Simulation summary

Task: estimate the hybrid DFT (HSE06) result for Nb on Hf's site next to interstitial F in monoclinic HfO2 [P21/c] (charge +1, spin 1/2, about C1 symmetry, nucleus: Hf with 7 O at 2.04 to 2.24 Å, 4.23 Å from the atom with the most spin) (remark: the isotropic part lacks core polarization).
Answer: ¹⁷⁷Hf Fermi contact hyperfine interaction 10.4 MHz and ¹⁷⁷Hf anisotropic hyperfine parameter b (A∥ = a + 2b) 2.37 MHz

Task: estimate the DD-r2SCAN result for Au on Si's site next to Ge on Si's site in diamond cubic Si [Fd-3m] (net spin 3 μB at charge 0 and 2 μB at charge -1, in a metastable form at charge -1) (remark: the spin is unsure; the pair isn't bound at some charges; such values missed their lab check).
Answer: reorganization energy in charge state 0, from the optimized geometry of charge state -1 0.15 eV, HR factor, q = 0, starting at the q = -1 geometry 10, effective mode energy in charge state 0, one-dimensional 0/-1 configuration coordinate 15 meV, reorganization energy in charge state -1, from the optimized geometry of charge state 0 0.14 eV, HR factor, q = -1, starting at the q = 0 geometry 9.7 and effective mode energy in charge state -1, one-dimensional 0/-1 configuration coordinate 15 meV